Simulation summary

CuZnO2 [P4/nmm] was studied in DFT (PBE) (remark: doubtful: it includes the strain energy of another functional's geometry), where its enthalpy of formation equals -0.7 eV atom⁻¹.